Computed values

rhombohedral UPt (11-20) [R-3m, #166], thickness t = 8.5 Å | PBEsol | near-Fermi-level density of states (DOS, window half-width ≈ 0.2 eV) 2.401 states/eV per atom | spin polarization near the Fermi level 30.35 % | maximum site-projected spin moment 1.750 μB
rhombohedral Zn7Se5Te2 [R3m, #160], point defect P_{Se} (site 2 of 5), 1-in-15 replacement | r²SCAN | theoretical largest eigenvalue gap in the neighborhood of the Fermi level 1.083 eV | theoretical highest occupied to lowest unoccupied eigenvalue gap 0.000 eV
monoclinic KGeF2Cl (010) [P2_1/m, #11], thickness t = 11.7 Å | vdW-DF2 | electron affinity (EA) 2.73 eV
TiGeN2O [Cc], (010) surface, 12.0 Å film | r²SCAN | VBM depth below vacuum 5.42 eV
orthorhombic Ti5VSn2O2 [Amm2, #38] | PET-OMat-S (machine-learned potential) (remark: doubtful: it relaxed to a cell whose proportions differ from the given one's by over 8%) | volume per atom 15.1 Å^3/atom
monoclinic PdPt2Zn2O8 [C2, #5] | r²SCAN | volume per atom 11.5 Å^3/atom
tetragonal Ag2AlBO4 (100) [I-4, #82], thickness t = 7.2 Å | HSE06 | VBM depth below vacuum 6.07 eV
monoclinic TaW8Mo3 [C2/m, #12], neutral point defect Ta_{Mo} (next to 2 Mo and 6 W), 36-atom cell, μi = μi(pure element) | HSE06 (remark: doubtful: it includes the strain energy of another functional's geometry) | energy of formation -0.51 eV
hexagonal Sc3As2Te [P6_3/mmc, #194], point defect Se_{Te}, 1-in-8 replacement | r2SCAN+SOC | near-Fermi-level density of states (DOS, window half-width ≈ 0.4 eV) 0.299 states/eV per atom
tetragonal Cs3PtO4 [I4/mmm, #139], point defect N_{O}, 1-in-16 replacement | PBEsol | near-Fermi-level density of states (DOS, window half-width ≈ 0.4 eV) 0.874 states/eV per atom
SrCaPb [Pnma], Ga substituting for Pb, 1 in 8 | PBE0-1/3 (remark: doubtful: the moment doesn't fit the electron count, so bands are partly filled on this k-mesh) | theoretical highest occupied to lowest unoccupied eigenvalue gap 0.000 eV | total magnetic moment per cell 0.750 μB | maximum site-projected spin moment 0.239 μB
cubic Cu2In [Fd-3m, #227], point defect Ga_{In}, 1-in-8 replacement | PBEsol | substitutional energy 0.12 eV
tetragonal Ag5SF4 [I4/m, #87] | SevenNet-0 (machine-learned potential) | volume per atom 16.1 Å^3/atom
cubic MnPd2In [Fm-3m, #225], point defect Ni_{Mn}, 1-in-8 replacement | r²SCAN | near-Fermi-level density of states (DOS, window half-width ≈ 0.4 eV) 0.427 states/eV per atom | spin polarization near the Fermi level -18.66 % | total magnetic moment per cell 31.7 μB | maximum site-projected spin moment 4.308 μB
Co3PdFe [Cmcm] | BEEF-vdW | net spin moment 1.58 μB per atom
Ti2Pd2Ag, film with its surfaces parallel to the (100) planes, film thickness ~15 Å, plane indexed on the ordered lattice, Cu replacing the outermost Pd atoms | r²SCAN | near-Fermi-level density of states (DOS, window half-width ≈ 0.2 eV) 0.831 states/eV per atom | spin polarization near the Fermi level 15.33 % | maximum site-projected spin moment 1.344 μB